{"formula": "BaSrCdPBi (110) surface", "sg": "#36", "case": "13.3 Å slab", "xc": "DFT-HSE06", "calculated minimum direct band gap [eV]": 0.946}
{"formula": "NbW2MoS8", "sg": "Imm2", "xc": "optB88-vdW", "density of states N(E) averaged over approximately EF ± 0.4 eV [states/eV per atom]": 0.295}
{"formula": "MgZnO2", "sg": "P63mc", "case": "neutral Mg vacancy, 32-atom cell", "xc": "DFT-r2SCAN", "mean outward relaxation of the nearest neighbours around the defect [Å]": 0.222, "largest displacement magnitude among host-lattice atoms [Å]": 0.269}
{"formula": "chalcopyrite CuBSe2", "sg": "#122", "case": "mercury incorporated on the boron sublattice (HgB), substituted fraction x = 1/8", "xc": "r2SCAN+D3(BJ)", "energy of substitution [eV]": 0.99}